DFT results

| formula | space group | system | theory | remark | result |
|---|---|---|---|---|---|
| α-cristobalite SiO2(101) with 4.9 single silanols per nm² | - | C atom (in C4H11O2Si; bonded to 3 H and O) of the adsorbed product of the step O-Si(nPr)(OMe)2* + H2O → O-Si(nPr)(OH)(OMe)* + MeOH (earlier: Si(nPr)(OMe)3 binds at O-H and loses OMe as MeOH), coverage 0.61 per nm² | HSE06 ΔSCF on r²SCAN+rVV10 geometries | not checked against measurements; the product may have lower forms | core-level C 1s binding-energy shift (relative to C bonded to 3 H and O in gaseous Si(nPr)(OMe)3) -0.20 eV |
| HfCl4 on Si-H- and NH-terminated β-Si3N4(0001) (6.0 and 6.0 per nm², respectively) | - | molecular adsorption, coverage 0.67 nm⁻² | r²SCAN+rVV10 | - | Bader charge on the adsorbate (net, positive for electron loss) -0.05 e; change in vacuum level on adsorption 0.51 eV |
| HBr adsorption on OH- and H-covered Si(100)-2×1, one OH and one H per dimer, all OH on the same side of the row | - | molecular adsorption, coverage 0.85 nm⁻² | r²SCAN+rVV10 | not checked against measurements; at best metastable, as a reacted form is lower in r2SCAN+rVV10 | adsorbate binding energy Eb (more negative = stronger binding) -0.51 eV |
| clean (2×2)-reconstructed GaN(000-1) with gallium adatoms | - | neutral Be atom on Ga's site, cell cross-section 1.05 nm² parallel to the surface | rev-vdW-DF2//r²SCAN+rVV10 | r2SCAN+rVV10 missed its lab check; may include the trapping of the dopant's carrier; the polar slab has an unscreened field | segregation energy from the sixth atomic layer to an adatom's place (negative if favourable) -1.19 eV; E_seg (layer 6 → layer 2), negative if favorable -0.85 eV; fourth-layer segregation energy, referenced to the sixth layer, negative if favourable -0.25 eV |
| amorphous Al2O3 with 7.2 OH per nm² | - | inhibitor layer of 1-hexyne (bound by BuCCH + H* → C6H11*), 1.11 nm² cell | r²SCAN+rVV10 | this method missed its lab check on layers' densities and losses; one patch of a glass that a learned potential made; sensitive to the site; the slab has a lower form; this layer may not form | θ_sat, until sites run out or further molecules gain over 0.6 eV less than the first 3.6 molecules per nm² |
| bare Mo(110) | - | reaction Ru(EtCp)2 → C14H17Ru* + H* (by C-H scission; Ru(EtCp)2 = bis(ethylcyclopentadienyl)ruthenium) at a full inhibitor layer of butanal (bound by butanal → C4H7O* + ½ H2; 5.9 per nm²), less one molecule per cell,, 1.54 nm² cell, gas at 10 Pa | transition-state theory on r²SCAN+rVV10 | not checked against measurements; assumes that the H is carried off; with estimated vibrations | log10(net TOF / s⁻¹) at 150 °C, without competing reactions -13.2; log10(net TOF / s⁻¹) at 250 °C, without competing reactions -10.9; log10(net TOF / s⁻¹) at 350 °C, without competing reactions -9.4 |
| low-density amorphous InGaZnO4 (5.53 g/cm³) | - | Ga atom (bonded to 4 O; 3.54 Å from the defect) at an O vacancy holding one H (charge -1; as H on metal; the missing O was bonded to 1 In, 1 Ga and 2 Zn; nearest metals Zn at 1.9 Å, Ga at 1.9 Å, In at 2.3 Å, Zn at 2.4 Å and Ga at 3.5 Å) | r2SCAN | such values missed their lab check; a learned potential made the glass; it may ionize in a larger cell; metals trap two of the electrons, and in HSE06 such forms are almost never as stable as charge +1 | ⁷¹Ga C_Q -18.9 MHz; electric field gradient asymmetry parameter 0.26 |
| electron-induced heterolysis Al(O2CH)3 → Al(O2CH)2⁺ + O2CH⁻ in the gas phase | - | - | CCSD(T)//ωB97X-D3(BJ) | not checked against measurements | thermochemical threshold at 0 K 8.65 eV |
| the aqueous cleavage of the Si-O bond of SiF3-OGe(OH)3 (a cluster model of SiGe's oxide) by water | - | 3 further explicit waters, in pure water, associative path | ωB97M-V/C-PCM//B3LYP-D4 | this method missed its lab check | relative Gibbs energy of the pre-reactive complex (25 °C, separated reactants as zero) 11.9 kJ mol⁻¹; first transition-state free energy referenced to the reactants at infinite separation (silicon–oxygen bond formation, 25 °C) 21.0 kJ mol⁻¹; free-energy difference at 25 °C (first intermediate, an adduct, minus separated reactants) 15.6 kJ mol⁻¹; Gibbs energy ΔG of transition state 2 (transfer of hydrogen) relative to the infinitely separated reactants at 25 °C 28.2 kJ mol⁻¹; ΔG of the second intermediate vs. separated reactants (adduct, 25 °C) 17.5 kJ mol⁻¹; TS3 free energy referenced to the free reactants (H transfer, 25 °C) 27.3 kJ mol⁻¹ |
| a-In–Ga–Zn–O with cation ratio In:Ga:Zn = 5:1:3 | - | O atom (bonded to 1 In and 2 Ga at 1.85 to 2.20 Å), defect-free, melt-quenched sample 2 | r²SCAN with semicore states | such values missed their lab check; a learned potential made the glass | ¹⁷O quadrupole coupling C_Q (eQV_zz/h) 4.88 MHz |
| surface decomposition of CH2* to CH* + H* on the Si termination of TaSi2(10-12) | - | - | harmonic transition-state theory on RPBE//rev-vdW-DF2 | the surface itself rearranges | log10(k1/s⁻¹), forward step, T = 200 °C 8.2; log10(k1/s⁻¹), forward step, T = 300 °C 9.1; log10(k1/s⁻¹), forward step, T = 400 °C 9.6 |
| Mg/Ti co-substituted wurtzite AlN with cation-site fractions of 16.7% Mg and 16.7% Ti | - | (0001)-oriented film at 0% biaxial strain, single Al32Mg8Ti8N48 special quasirandom structure, monodomain | r²SCAN+rVV10 | not checked against measurements | piezoelectric tensor component e33 1.90 C m⁻²; piezoelectric tensor component e31 -0.59 C m⁻²; piezoelectric tensor component e15 -0.23 C m⁻²; effective piezoelectric stress coefficient e31,f of a clamped film -1.48 C m⁻² |
| gas-phase DEA reaction ZnBr2 + e⁻ → ZnBr⁻ + Br | - | - | PBE0-D3(BJ)//ωB97X-D3(BJ) | not checked against measurements | thermochemical threshold at 0 K 1.65 eV |
| Cu2O(111) at zero adsorbate coverage | - | ligand transfer O* + NbF5 → O-NbF4* + F*, which hands F to a top Cu atom (originally bonded to 1 O), simulation cell with a 1.24 nm² cross-section parallel to the surface | r²SCAN+rVV10 | a ligand has nearly transferred in the adsorbed state; a surface atom is also pulled from its site; an electron probably moves on adsorption; its electronic state is in doubt; other bonds change too; the surface has already gained unpaired spins | ZPE correction to the activation energy from the adsorbed state -0.02 eV; zero-point energy change upon adsorption prior to reaction 0.01 eV |
| Σ27 (552)[1-10] symmetric tilt grain boundary in bcc W | - | - | PBEsol | the same calculation in r2SCAN missed its lab check | grain boundary energy 2.734 J/m² |
| a-In–Ga–Zn–O with cation ratio In:Ga:Zn = 1:1:2 | - | O atom (neighbours Ga at 1.85 Å (which has 4 O), In at 2.08 Å (5 O), In at 2.19 Å (4 O); 3.57 Å from the defect) at an O vacancy (charge 0; the missing O was bonded to 1 In, 1 Ga and 2 Zn; nearest metals Zn at 1.6 Å, In at 1.9 Å, Zn at 2.3 Å, Ga at 2.5 Å and Zn at 3.2 Å) | LAK on r²SCAN geometries | such values missed their lab check; a learned potential made the glass; it may ionize in a larger cell; includes a lasting rearrangement of the glass | ¹⁷O quadrupole coupling C_Q (eQV_zz/h) 3.98 MHz; electric field gradient asymmetry parameter 0.62 |
| H adsorbed on clean Al(110), coverage 8.9 nm⁻² | - | reaction H(g) → H(surface), simulation cell with a 0.90 nm² cross-section parallel to the surface | r²SCAN+rVV10 | this method missed its lab check; a rebuilt layer, which a real surface needn't reach | avg. reaction energy, zero to current coverage -2.36 eV |
| CH3I adsorbed on the Si/Ti termination of Ti5Si3(0001) | - | - | rev-vdW-DF2 | this method missed its lab check; the program warned about an electronic state; some starts fell apart, so it may be short-lived | adsorption energy ΔE_ads (exothermic negative) -1.24 eV; formation energy referenced to gas-phase CH4, HI and H2 -0.58 eV |
| bare ruthenium(0001) | - | reaction Ru(EtCp)(dmpd) → C14H19Ru* + H* (by C-H scission; Ru(EtCp)(dmpd) = (2,4-dimethylpentadienyl)(ethylcyclopentadienyl)ruthenium) at a full inhibitor layer of aniline (bound by aniline → C6H6N* + ½ H2; 1.9 per nm²), less one molecule per cell,, 1.57 nm² slab cell, gas phase at 10 Pa | transition-state theory on optB88-vdW//r²SCAN+rVV10 | not checked against measurements; with estimated vibrations | log10(net TOF / s⁻¹) at 150 °C, without competing reactions 4.2; log10(net TOF / s⁻¹) at 250 °C, without competing reactions 4.1; log10(net TOF / s⁻¹) at 350 °C, without competing reactions 4.1 |
| disordered RuO2 adlayer on Ru(0001) with surface OH coverage of 3.8 per nm² (model of native RuOx on Ru) | - | reaction aniline → NHPh* + H* (by N-H scission), 1.57 nm² slab cell, gas phase at 10 Pa | transition-state theory on r²SCAN+rVV10 | this method missed its lab check on sticking probabilities; one patch of a glass that a learned potential made; with estimated vibrations | log10 of the attempt frequency for reaction from the adsorbed state in s⁻¹ at 250 °C 14.0; log10 of the first-order rate constant for reaction of the adsorbed species, in s⁻¹, at 250 °C 2.1 |
| t-ZrO2:Yb (P42/nmc) with 18.8% Yb on the cation sublattice and 4.69% charge-compensating V_O on the O sublattice | - | zero pressure, one Zr26Yb6O61 SQS | r²SCAN+rVV10 | this method missed its lab check; nearer to cubic than to tetragonal | mean strain-clamped static permittivity, electronic plus ionic 32.3; minimum principal value of the static relative permittivity tensor at fixed strain 29.8; intermediate principal value of the clamped static dielectric tensor 31.8; highest principal static k value at fixed strain 35.2 |
| the aqueous cleavage of the Si-O bond of SiF2-O in the ring SiF2O(SiH2O) (a cluster model of strained SiO2) by F⁻ | - | 3 further explicit waters, etchant at 1 mol/L, associative path | DLPNO-CCSD(T)/CBS//B3LYP-D4 plus ωB97M-V/SMD solvation | this method missed its lab check; the change with temperature is unreliable; rough, as its top isn't a saddle | log10 of the Eyring rate constant per bond (s⁻¹) at 80 °C and 1 M etchant 5.3 |
| NiAl | Pm-3m, No. 221 | (2 2 -1) face, unreconstructed, vicinal to (110), second most stable step-edge termination (PBEsol, mid-range chemical potentials), lowest-coordinated atom 7-fold Ni, deficit of 0.5 Al atoms per period relative to bulk plus terraces | r²SCAN+rVV10 on rescaled PBEsol geometries | not checked against measurements | work function φ 4.7 eV |
| the gas-phase dissociative electron attachment e⁻ + SnH2(OMe)2 → SnH2(OMe) + OCH3⁻ | - | - | ωB97M-V//ωB97X-D3(BJ) | not checked against measurements | thermochemical threshold at 0 K 1.83 eV |
| Ru in place of one Ir atom 0.3 Å below the Al/Ir-terminated IrAl(110) surface | - | - | rev-vdW-DF2 | - | height of the ruthenium atom over the uppermost atoms of the pristine surface -0.23 Å; off-site relaxation distance of ruthenium 0.02 Å; nearest-neighbor Ru–Al distance 2.49 Å; nearest-neighbor Ru–Ir distance 2.99 Å; Bader charge of the ruthenium atom -1.59 e; maximum displacement of the host atoms 0.03 Å |
| pristine C54-TiSi2(001) | - | HfCl4 adsorbed on a full inhibitor layer of acetic acid (bound by AcOH → C2H3O2* + H*; 3.2 per nm²), 1.57 nm² slab cell, gas phase at 10 Pa | transition-state theory on r²SCAN+rVV10 | not checked against measurements; the slab has a lower form; with estimated vibrations | log10 of the fractional coverage of physisorbed or chemisorbed intact molecules in equilibrium with the gas at 250 °C, not counting reactions 0.0 |
| Y,Ge-codoped polar orthorhombic (Pca2_1) ZrO2 with Y on 12.5% and Ge on 6.25% of the cation sites and compensating vacancies on 3.12% of the O sites | - | zero pressure, one Zr26Y4Ge2O62 SQS | r2SCAN | the polar phase is strongly distorted | mean strain-clamped static permittivity, electronic plus ionic 29.7; εa at fixed strain (static, long axis) 21.8; κ along b (static, fixed strain) 27.6; static dielectric constant parallel to the polarization axis c at constant strain 39.8 |
| SiH3Cl* dissociation to SiH2Cl* + H* on the CoSi(100) surface exposing both Co and Si | - | - | harmonic transition-state theory on r²SCAN+rVV10//rev-vdW-DF2 | the same calculation in rev-vdW-DF2 missed its lab check on barriers; it probably has a faster way to split; the slab's lower magnetic state isn't used | log10(k1/s⁻¹), forward step, T = 200 °C 9.9; log10(k1/s⁻¹), forward step, T = 300 °C 10.5; log10(k1/s⁻¹), forward step, T = 400 °C 11.0; log10 of the reverse rate coefficient in s⁻¹ per surface site at 300 °C, for unit coverages of the reacting species 8.2; log10 of the reactive sticking coefficient at 300 °C 0.0 |
| baddeleyite-type HfO2 | - | Re-on-Hf substitution, total magnetization (μB): 2 for q = -1, 3 for q = -2 | r2SCAN | a lower electronic state was found; one charge is never the lowest (negative U); the spin is unsure; one vibration describes it poorly; such values missed their lab check | Huang–Rhys factor on the q = -1 potential energy surface, starting from the q = -2 structure 87; effective mode energy in charge state -1, one-dimensional -1/-2 configuration coordinate 22 meV; effective mode energy in charge state -2, one-dimensional -1/-2 configuration coordinate 18 meV |
| dissociation of gaseous ZrClBr⁺ into ZrBr and Cl⁺ | - | - | ωB97M-V//ωB97X-D3(BJ) | not checked against measurements; a ground state's spin is unsure | 0 K dissociation energy 11.17 eV |
| Si2N2O | Cmc21 | vacancy of O, charge +1, spin 1/2, about Cs symmetry | HSE06 | this charge is never the stable one | total spin population on the N atoms 0.33 electrons; total spin population on the O atoms 0.03 electrons; total spin population on the Si atoms 0.64 electrons |
| polar Pca2₁ phase of Hf0.5Zr0.5O2 with 6.25 cat.% Ti | - | ε = 0% (biaxial), (001) film, Hf15Zr15Ti2O64 SQS supercell, uniform P reversal along the tetragonal-mediated path | r²SCAN+rVV10 | not checked against measurements | transition-state energy for polarization switching, relative to the initial polar state 60.7 meV per formula unit; energy offset of the reversed-polarization state from the starting state, without dopant migration 2.4 meV per formula unit; c-axis spontaneous polarization, half the polarization change on switching 53.5 μC cm⁻² |